Formula	Space group	Functional	Result
Zr5Ga	Cmmm	DFT (r2SCAN)	hyperbolic spectral bandwidth Δ(ħω) 0.00 eV; absorptive part ε$_2$ of the interband dielectric function averaged from 800 to 2500 nm 53
In2Hf3S6	C2/m	DFT (r2SCAN)	Drude plasma frequency 2.80 eV; rms Fermi velocity ⟨v_F²⟩^(1/2) 4.70 ×10⁵ m/s; product of electrical resistivity ρ and carrier mean free path λ 32.3 ×10⁻¹⁶ Ω m²; plasma frequency along the direction where it is lowest 1.03 eV; ω$_p$,max 3.80 eV; ρλ along the most favorable axis 20.5 ×10⁻¹⁶ Ω m²